r2SCAN+rVV10 predicts that BuPO3H2 adsorbed on bare Ru(0001) (coverage 0.63 per nm², intact) has a shortest O-Ru bond length between adsorbate and surface of 2.14 Å, a largest change in d(P–O) from the free to the adsorbed molecule of 0.032 Å, a largest change in d(O–H) from the free to the adsorbed molecule of 0.024 Å and a largest change in d(C–H) from the free to the adsorbed molecule of 0.013 Å.
RPBE//r2SCAN+rVV10 gives the etch step *Hf + *OH + HF(g) → *Hf-F + H2O(g) (HF turning OH into H2O) on hydroxylated monoclinic HfO<sub>2</sub>(-111) bearing 2.3 μ1-OH, 2.3 bridging OH and 2.3 H<sub>2</sub>O per nm² (1.31 nm² cell) (remark: not checked against measurements) a reactant adsorption energy before reaction (negative means binding) of -0.47 eV, a ΔE (separated reactants → separated products) of -0.51 eV, a lowest reaction energy found among the sites, separated reactants to separated products of -0.57 eV and a reaction energy with products still adsorbed, relative to the separated reactants of -0.89 eV.
DFT-r2SCAN predicts that a V<sub>Sn</sub>-V<sub>O</sub> pair in α-tin monoxide in P4/nmm (charge 0) (remark: such values missed their lab check, which had only other elements) has a Sn 3d binding-energy shift from the defect-free crystal in the initial-state approximation (average of 2 atoms 2.9 Å from the defect center) of 0.05 eV, a Sn 3d binding energy shift relative to defect-free bulk in the initial-state approximation (single atom 3.0 Å from the defect centre) of 0.08 eV, a Sn 3d binding energy shift relative to defect-free bulk in the initial-state approximation (single atom 3.7 Å from the defect centre) of -0.22 eV, an initial-state Sn 3d BE shift vs. pristine bulk (one atom at 3.8 Å from the defect center, lower-valued of 2 distinct environments there) of -0.24 eV, an initial-state Sn 3d core-level shift (CLS, binding-energy scale) from pristine bulk for one atom in the shell 3.8 Å from the defect center, higher in value of the shell's 2 site classes of -0.04 eV and an initial-state Sn 3d BE shift vs. pristine bulk (one atom at 3.9 Å from the defect center, lower-valued of 2 distinct environments there) of -0.11 eV.
ωB97M(2)//PBE0-D3(BJ) predicts that the gas-phase reaction VF4 + H2O → VF3(OH) + HF (remark: not checked against measurements) has a ΔH_298K for the reaction of 21.3 kJ mol⁻¹.
PBE0-D3(BJ)//ωB97X-D3(BJ) predicts that the gas-phase dissociative ionization e⁻ + SiMe4 → SiMe3 + CH3⁺ + 2 e⁻ (remark: not checked against measurements) has a thermochemical threshold at 0 K of 13.78 eV.
DFT-HSE06 predicts that model 2 of the a-SiO<sub>2</sub>/a-InGaZnO<sub>4</sub> interface with a nearby oxygen vacancy (0.5 Å into the amorphous SiO2 from interface 2, at a site bonded to 1 Si + 2 Zn) (remark: one site in one model; one charge is only metastable; includes a wider rearrangement of the stack; not converged with the cell's size; this method missed its lab check; includes rebonding) has an unrelaxed trap level (+1 → +2, initial-state geometry) above the valence band top of amorphous InGaZnO<sub>4</sub> of 0.51 eV, a relaxation energy after the vertical transition from charge +1 to +2 of 2.60 eV and a total mass-weighted displacement, +2/+1 of 12.2 amu^½ Å.
LAK on r2SCAN geometries gives a Zn atom (neighbours O at 1.94, 1.97 and 2.07 Å; H at 1.67 Å; nearest metal Zn at 2.65 Å; 1.67 Å from the defect) at interstitial H (charge 0; as H on metal; nearest metals Zn at 1.7 Å, Zn at 1.7 Å, In at 3.0 Å, Ga at 3.3 Å and Zn at 3.7 Å) in amorphous 5:1:6 indium-gallium-zinc oxide (remark: a learned potential made the glass; the structure isn't a minimum in HSE06; the isotropic part lacks core polarization; this form is never the stable one in HSE06) a ⁶⁷Zn isotropic hf coupling of 4.5 MHz, a principal ⁶⁷Zn hyperfine coupling constant of smallest magnitude of 2.9 MHz, a principal value of A(⁶⁷Zn) with the second-largest magnitude of -10.3 MHz and a principal ⁶⁷Zn HFCC (largest in magnitude) of 21.1 MHz.
transition-state theory on rev-vdW-DF2//r2SCAN+rVV10 gives the reaction O-H* + MoCl5 → O-MoCl4* + HCl at a full inhibitor layer of ethanol (bound by EtOH + OH* → C2H5O* + H2O; 5.4 per nm²), less one molecule per cell, on a-Al<sub>2</sub>O<sub>3</sub> (7.2 OH/nm²) (1.11 nm² cell, gas at 10 Pa) (remark: not checked against measurements; from a constrained structure, not a true saddle; one patch of a glass that a learned potential made; the slab has a lower form; with estimated vibrations) a common logarithm of the net per-site reaction rate in s⁻¹ at 250 °C, competition from other reactions ignored of -12.5, a common logarithm of the net per-site reaction rate in s⁻¹ at 400 °C, competition from other reactions ignored of -10.3 and a common logarithm of the net per-site reaction rate in s⁻¹ at 550 °C, competition from other reactions ignored of -8.8.